compound  symmetry  system  functional  result
CdCu2GeSe2Te2  #5  biaxially strained by -2.4% in the (010) plane, cell otherwise fixed  DFT-r2SCAN  E_strain 12.46 meV atom⁻¹; average in-plane normal stress (+ tensile, − compressive) -3.277 GPa
Al2CoPd6  #69  under biaxial strain of -2% in the (001) plane  PET-OMat-S (machine-learned potential)  E_strain 8.156 meV atom⁻¹; average in-plane normal stress (+ tensile, − compressive) -4.761 GPa
hexagonal Gd2O3  -  under biaxial strain of +1.5% in the (10-10) plane  MACE-MPA-0 (machine-learned potential)  E_strain 1.873 meV atom⁻¹; average in-plane normal stress (+ tensile, − compressive) 1.417 GPa
FeSi-type CoSi  -  ε = +2% along [111], all other strain components zero  OFR2  E_strain 4.539 meV atom⁻¹; σ (uniaxial, tension positive) 7.672 GPa
B7NP6  #119  under biaxial strain of +3% in the (001) plane  SevenNet-0 (machine-learned potential)  E_strain 12.14 meV atom⁻¹; average in-plane normal stress (+ tensile, − compressive) 6.053 GPa
Ir3Se2Te4  #12  uniaxially strained by -1.5% along [100]  PET-OMat-S (machine-learned potential)  E_strain 2.209 meV atom⁻¹; σ (uniaxial, tension positive) -2.019 GPa
IrCaO3  #182  biaxially strained by +1.5% in the (0001) plane, cell otherwise fixed  CHGNet 0.3.0 (machine-learned potential)  E_strain 2.705 meV atom⁻¹; average in-plane normal stress (+ tensile, − compressive) 1.915 GPa
Cd3PbS4  #6  under biaxial strain of +1.5% in the (001) plane  PET-OMat-S+D3(BJ) (machine-learned potential)  E_strain 2.229 meV atom⁻¹; average in-plane normal stress (+ tensile, − compressive) 0.945 GPa